Computed values

isolated neutral Ga–Tc atom pair, lowest state identified, atoms colliding head-on, vs. initial relative kinetic energy
functional: scalar-relativistic CCSD(T)
remark: not checked against measurements
distance of closest approach (at 1 eV): 1.882 Å
distance of closest approach (at 3 eV): 1.775 Å
distance of closest approach (at 10 eV): 1.584 Å
distance of closest approach (at 30 eV): 1.354 Å
distance of closest approach (at 100 eV): 1.079 Å
distance of closest approach (at 300 eV): 0.838 Å